DFT results

When InAuY2 (Fm-3m, #225) is calculated with DFT-r2SCAN, the interband contribution to ε_2 at 3 eV is 12 and the interband contribution to ε_2 at 5 eV is 7.4.
We ran DFT-r2SCAN on SnPdTi2 (P4/mmm, #123) and found that its CIELAB lightness L* is 75, its a* value is 1, its CIELAB b* is 7 and its chroma in the CIE L*a*b* colour space is 8.
We ran DFT-r2SCAN on Zn3PtNb2 (P63/mmc, #194) and found that its unscreened Drude plasma energy is 3.28 eV, its lowest unscreened intraband plasma energy over electric-field directions is 3.09 eV, its lowest volume plasmon energy E_p is 17.44 eV, its localized surface plasmon resonance quality factor −ε_1/ε_2 at 633 nm is 0.14, its fraction of incident sunlight absorbed by an opaque specimen is 39 % and its luminous transmittance T_lum for a 10 nm thin film is 23 %.
We ran DFT-r2SCAN on La2CuAl (P21/m) and found that its density of states at the Fermi energy is 0.52 per eV per atom.
We ran r2SCAN+rVV10 on OsRb2BrCl6 (P-1, #2) and found that its conduction-band effective mass is 16.00 m_0.
We ran DFT-r2SCAN on Ga3IrBa (Imma, #74) and found that its absorption cross section per unit volume of a small sphere in water from 400 to 700 nm is 13 μm²/μm³ and its absorption cross section per unit volume of a small sphere in water from 700 to 1350 nm is 3.7 μm²/μm³.
We ran DFT-r2SCAN on cubic ye'elimite (Ca4Al6O12(SO4)) (I-43m) and found that its closest S–O contact distance is 1.48 Å, its closest Al–O contact distance is 1.74 Å and its closest Ca–O contact distance is 2.32 Å.
When PdPt2AgB (P4/mmm) is calculated with DFT-r2SCAN, the 4d-projected local density of states at the Fermi level per eV per palladium atom is 0.14, the 5d-projected local density of states at the Fermi level per eV per platinum atom is 0.079, the 4d-projected local density of states at the Fermi level per eV per silver atom is 0.014 and the 2p-projected local density of states at the Fermi level per eV per boron atom is 0.069.